First-principles data

| Formula | Symmetry | Case | Functional | Remark | Result | experimental value |
|---|---|---|---|---|---|---|
| B3AlNSb3 | R3m | - | rSCAN | - | density of states N(E) averaged over approximately EF ± 0.2 eV 0.241 states/eV per atom | - |
| Cu₂NiSiSe₂Te₂ | C2 | - | hybrid DFT (HSE06) | - | density of states N(E) averaged over approximately EF ± 0.2 eV 0.368 states/eV per atom | - |
| Pt₅In | P6̄2m | under biaxial strain of +1.6% in the (0001) plane, other dimensions fixed | DFT-PBEsol | - | density of states N(E) averaged over approximately EF ± 0.2 eV 1.121 states/eV per atom; energy difference ΔE with respect to the unstrained lattice 12.32 meV per atom; ⟨σ∥⟩ (tension positive) 7.372 GPa | - |
| Ga₅N₂P₂As | R3m | cell parameters taken from Al₅N₂P₂As | DFT (r2SCAN) | - | density of states N(E) averaged over approximately EF ± 0.2 eV 0.050 states/eV per atom | - |
| Ga2Al2N3As | P3m1 | at 5 GPa | WC | - | density of states N(E) averaged over approximately EF ± 0.2 eV 0.133 states/eV per atom | - |
| NbB₃ | R3̄m | cell parameters taken from MoB₃ | DFT (r2SCAN) | - | density of states N(E) averaged over approximately EF ± 0.2 eV 0.375 states/eV per atom | - |
| TaNbV₂C₂ | P3m1 | - | TPSS | - | density of states N(E) averaged over approximately EF ± 0.2 eV 0.432 states/eV per atom | - |
| CuP | Cmcm | cell parameters taken from RuP | DFT (LDA) | - | density of states N(E) averaged over approximately EF ± 0.2 eV 0.399 states/eV per atom | - |
| Hf2MnN | Cmcm | - | optB86b-vdW | - | density of states N(E) averaged over approximately EF ± 0.2 eV 0.591 states/eV per atom; spin polarisation of the electronic states near the Fermi level -1.45 %; maximum atom-resolved spin moment 3.268 Bohr magnetons | - |
| Nb₂Fe | P3̄m1 | cell parameters taken from Nb₂Ru | vdW-DF-cx+SOC | - | density of states N(E) averaged over approximately EF ± 0.2 eV 1.012 states/eV per atom; maximum atom-resolved spin moment 1.230 Bohr magnetons; maximum absolute local orbital moment 0.042 Bohr magnetons | - |
| Ca₂RhAl₃ | R3̄m | - | r²SCAN+SOC | - | density of states N(E) averaged over approximately EF ± 0.2 eV 0.464 states/eV per atom | - |
| HfV₂WN₄ | Pmm2 | cell parameters taken from HfNb₂WN₄ | HSEsol | - | density of states N(E) averaged over approximately EF ± 0.2 eV 0.162 states/eV per atom | - |
| Nb₂Pt | I4/mcm | (001)-plane biaxial strain: +0.8% | DFT (r2SCAN) | - | density of states N(E) averaged over approximately EF ± 0.2 eV 0.861 states/eV per atom; energy difference ΔE with respect to the unstrained lattice 3.061 meV per atom; ⟨σ∥⟩ (tension positive) 3.485 GPa | - |
| VWS₄ | Amm2 | - | r²SCAN+SOC | - | density of states N(E) averaged over approximately EF ± 0.2 eV 0.169 states/eV per atom; maximum atom-resolved spin moment 0.984 Bohr magnetons; maximum absolute local orbital moment 0.004 Bohr magnetons | - |
| Bi2Te5 | C2/m | - | HSE06+D3(BJ) | - | density of states N(E) averaged over approximately EF ± 0.2 eV 0.060 states/eV per atom | - |
| MgHfZnGa | Pmmm | - | hybrid DFT (HSE06) | - | density of states N(E) averaged over approximately EF ± 0.2 eV 0.264 states/eV per atom; ⟨vF⟩ 7.487 10⁵ m/s; Voigt–Reuss–Hill shear modulus 63.35 GPa; Young's modulus (Voigt–Reuss–Hill average) 154.5 GPa; Poisson's ratio νH in the Hill approximation 0.219; polycrystalline longitudinal sound velocity 4.704 km s⁻¹ | - |
| Ti₂NbSb | Ama2 | - | DFT-PBEsol | - | density of states N(E) averaged over approximately EF ± 0.2 eV 1.415 states/eV per atom; Voigt–Reuss–Hill shear modulus 36.79 GPa; Young's modulus (Voigt–Reuss–Hill average) 101.9 GPa; Poisson's ratio νH in the Hill approximation 0.385; polycrystalline longitudinal sound velocity 5.153 km s⁻¹; polycrystalline shear wave velocity 2.227 km s⁻¹ | - |
| Nb₄Co₃Ir | I4/mmm | -3% uniaxial deformation along [110] | r²SCAN+SOC | - | density of states N(E) averaged over approximately EF ± 0.2 eV 0.942 states/eV per atom; energy difference ΔE with respect to the unstrained lattice 3.130 meV per atom; uniaxial normal stress (compression negative) -2.171 GPa | - |
| Pd₂Si₃ | P6₃/mmc | +2.4% uniaxial deformation along [0001] | r²SCAN+rVV10 | - | density of states N(E) averaged over approximately EF ± 0.2 eV 0.263 states/eV per atom; energy difference ΔE with respect to the unstrained lattice 4.250 meV per atom; uniaxial normal stress (compression negative) 3.452 GPa | - |
| Nb₃W | Pm3̄n | - | hybrid DFT (HSE06) | - | density of states N(E) averaged over approximately EF ± 0.2 eV 1.042 states/eV per atom | - |
| Zr2Al | I4/mcm | - | DFT-PBEsol | - | density of states N(E) averaged over approximately EF ± 0.2 eV 1.115 states/eV per atom; direction-averaged Drude plasma frequency 3.732 eV; Drude plasma frequency for light polarized in the basal plane 3.377 eV; Drude ħω_p (c-axis component) 4.356 eV; ρ × λ (directional average) 12.08 10⁻¹⁶ Ω m²; ab-plane ρ × λ 14.29 10⁻¹⁶ Ω m² | - |
| MnGa2O4 | P-3m1 | - | TASK | not the ground state | density of states N(E) averaged over approximately EF ± 0.2 eV 0.205 states/eV per atom; spin polarisation of the electronic states near the Fermi level 88.24 %; maximum atom-resolved spin moment 4.550 Bohr magnetons | MnGa2O4 (spinel, Fd-3m): ordered moment 3.6 μB (for Mn, Mn2+ on tetrahedral A sites, neutron diffraction) |
| Sr2K2NiO2Te2 | I4/mmm | - | DFT-PBEsol | not the ground state | density of states N(E) averaged over approximately EF ± 0.2 eV 0.417 states/eV per atom; spin polarisation of the electronic states near the Fermi level -78.47 %; Voigt–Reuss–Hill shear modulus 22.82 GPa; Young's modulus (Voigt–Reuss–Hill average) 59.29 GPa; C11 72.33 GPa; C12 50.50 GPa | - |
| CuAl2-type iron digermanide | - | -1.6% uniaxial deformation along [001] | PBEsol+SOC | - | density of states N(E) averaged over approximately EF ± 0.2 eV 0.477 states/eV per atom; maximum atom-resolved spin moment 1.327 Bohr magnetons; maximum absolute local orbital moment 0.022 Bohr magnetons | unstrained FeGe2 (I4/mcm): ordered moment 1 μB (for Fe, 4.2 K, approximate) |